[r2SCAN] Au3Zn (Cmce): spin polarisation of the current, negative for the minority spin = 0.00 %, lowest plasma frequency of any direction = 4.86 eV, highest plasma frequency of any direction = 5.18 eV, resistivity times mean free path = 18.6 10⁻¹⁶ Ω m², resistivity times mean free path, along the best axis = 17.3 10⁻¹⁶ Ω m², resistivity times mean free path, along the worst axis = 21.2 10⁻¹⁶ Ω m²
[r2SCAN] Sc2CdC (P63/mmc) (remark: the magnetic order is undecided): net magnetic moment = 0.18 μB/atom
[r2SCAN] Sm-type Li, (10-17) surface plane: work function = 3.00 eV; vs expt.: Li (Im-3m): work function 2.93 eV (polycrystal, field emission)
[HSE06 with spin-orbit coupling where it matters, averaged at 300 K, over all directions] InGeS (R-3m): mean hole mass in HSE06 = 0.32 mₑ
[r2SCAN+rVV10] MgGeAs2 (I-42d): volume = 24.4 Å³/atom
[r2SCANh] Sr7Mo4O19 (C2/m): volume = 13.1 Å³/atom
[r2SCAN+rVV10 with independent particles and HSE06's gap, at long wavelengths] Ag2SiS3 (P21/c): long-wave birefringence by independent particles = 0.055, long-wave refractive index by independent particles = 2.42
[r2SCAN] Ca4YO(BO3)3 (Cm), (001) surface plane: surface energy = 1.08 J/m2
[r2SCAN] ZrIn (P4/mmm), (100) surface: surface energy = 1.53 J/m2
[G₀W₀@r2SCAN (with r2SCAN's spin-orbit coupling added)] Ga2GeSe (P-4m2): calculated least direct gap by G0W0 with spin-orbit coupling = 0.89 eV, calculated excess of the least direct gap over the band gap by G0W0 with spin-orbit coupling = 0.00 eV
[r2SCANh] Ta3O7F (Cmm2): formation energy = -3.18 eV/atom
[HSE06, of the electrons alone, at long wavelengths] KTbO2 (R-3m): birefringence = 0.134, refractive index = 1.800
[r2SCAN] Y2Ge5 (Pmmn): density = 6.10 g/cm³, energy above competing phases = 38 meV/atom, cohesive energy = 4.50 eV/atom, states at Fermi level = 0.33 per eV per atom
[HSE06] Mg2CdZnS4 (Pmn21): calculated band gap = 3.60 eV
[r2SCAN] ordered CuGa0.5Al0.5TeS (C2): lattice thermal conductivity in its best direction at 300 K by the Boltzmann equation in r2SCAN = 5.35 W/(m K)
[r2SCAN+U] Ba2MgGe2O7 (P-42_1m): bulk modulus = 81 GPa